Calculated properties

diamond cubic Si, Te–Sb complex (TeSi–SbSi), spin magnetic moments of 0 and 1 μB in charge states +1 and 0, respectively; HISS (remark: it has rearranged away from the named sites; depends on the cell's size; such values missed their lab check); relaxation energy in charge state +1, from the equilibrium geometry of charge state 0 0.03 eV; Huang–Rhys factor in charge state +1, starting from the geometry of charge state 0 1.5; effective phonon frequency ħΩ for charge state +1 in the +1/0 configuration coordinate diagram 22 meV; relaxation energy in charge state 0, from the equilibrium geometry of charge state +1 0.03 eV; Huang–Rhys factor in charge state 0, starting from the geometry of charge state +1 1.4; effective phonon frequency ħΩ for charge state 0 in the +1/0 configuration coordinate diagram 21 meV
α-Al2O3, Ta at an interstitial site (Ta(i)), net spin moment: 1 μB for charge 0, 2 μB for charge -1, metastable defect configuration for charge 0; DD-r2SCAN (remark: one charge is never the lowest (negative U); the spin is unsure; such values missed their lab check); relaxation energy in charge state 0, from the equilibrium geometry of charge state -1 2.29 eV
4H-SiC, F–vacancy complex (F(i)–V(Si)), at the k site of Si, total magnetic moment 1 μ_B for q = -2 and 0 μ_B for q = -3; hybrid DFT (HSE06) (remark: such values missed their lab check); relaxation energy in charge state -2, from the equilibrium geometry of charge state -3 0.40 eV; Huang–Rhys factor in charge state -2, starting from the geometry of charge state -3 7.6; effective phonon frequency ħΩ for charge state -2 in the -2/-3 configuration coordinate diagram 46 meV; relaxation energy in charge state -3, from the equilibrium geometry of charge state -2 0.44 eV; Huang–Rhys factor in charge state -3, starting from the geometry of charge state -2 8.2; effective phonon frequency ħΩ for charge state -3 in the -2/-3 configuration coordinate diagram 47 meV
ZrHfO4 (Pc), H–C complex (H(i)–C(O)), O site, 1 Hf + 2 Zr neighbours at a mean 2.11 Å, net moment 0 μB at charge +1 and 1 μB at charge 0; hybrid DFT (HSE06) (remark: a lower electronic state was found; one charge is never the lowest (negative U); such values missed their lab check); relaxation energy in charge state +1, from the equilibrium geometry of charge state 0 2.58 eV
C (Fd-3m), S on a lattice site (SC), spin magnetic moments of 0 and 1 μB in charge states 0 and -1, respectively; HISS (remark: such values missed their lab check); relaxation energy in charge state 0, from the equilibrium geometry of charge state -1 0.34 eV; Huang–Rhys factor in charge state 0, starting from the geometry of charge state -1 4.4; effective phonon frequency ħΩ for charge state 0 in the 0/-1 configuration coordinate diagram 78 meV; relaxation energy in charge state -1, from the equilibrium geometry of charge state 0 0.26 eV; Huang–Rhys factor in charge state -1, starting from the geometry of charge state 0 3.9; effective phonon frequency ħΩ for charge state -1 in the 0/-1 configuration coordinate diagram 66 meV
wurtzite GaN (P6_3mc), Ga–P complex (Ga(i)–P(N)), net spin moment: 0 μB for charge +3, 1 μB for charge +2, metastable defect configuration for charge +3; DD-r2SCAN (remark: one charge is never the lowest (negative U); such values missed their lab check); relaxation energy in charge state +3, from the equilibrium geometry of charge state +2 0.91 eV; Huang–Rhys factor in charge state +3, starting from the geometry of charge state +2 37; effective phonon frequency ħΩ for charge state +3 in the +3/+2 configuration coordinate diagram 22 meV; relaxation energy in charge state +2, from the equilibrium geometry of charge state +3 0.75 eV; Huang–Rhys factor in charge state +2, starting from the geometry of charge state +3 35; effective phonon frequency ħΩ for charge state +2 in the +3/+2 configuration coordinate diagram 18 meV
bixbyite In2O3 (Ia-3), Te on O's site, net spin 1 μB at charge +1 and 0 μB at charge 0; HISS (remark: one charge is never the lowest (negative U); such values missed their lab check); relaxation energy in charge state +1, from the equilibrium geometry of charge state 0 1.19 eV; Huang–Rhys factor in charge state +1, starting from the geometry of charge state 0 62; effective phonon frequency ħΩ for charge state +1 in the +1/0 configuration coordinate diagram 17 meV; relaxation energy in charge state 0, from the equilibrium geometry of charge state +1 1.22 eV; Huang–Rhys factor in charge state 0, starting from the geometry of charge state +1 66; effective phonon frequency ħΩ for charge state 0 in the +1/0 configuration coordinate diagram 16 meV
w-AlN, vacancy–C complex (VAl–CN), spin magnetic moments of 1 and 0 μB in charge states -1 and -2, respectively; hybrid DFT (HSE06) (remark: one charge is never the lowest (negative U); such values missed their lab check); relaxation energy in charge state -1, from the equilibrium geometry of charge state -2 0.60 eV; Huang–Rhys factor in charge state -1, starting from the geometry of charge state -2 9.2; effective phonon frequency ħΩ for charge state -1 in the -1/-2 configuration coordinate diagram 54 meV; relaxation energy in charge state -2, from the equilibrium geometry of charge state -1 0.70 eV; Huang–Rhys factor in charge state -2, starting from the geometry of charge state -1 10; effective phonon frequency ħΩ for charge state -2 in the -1/-2 configuration coordinate diagram 58 meV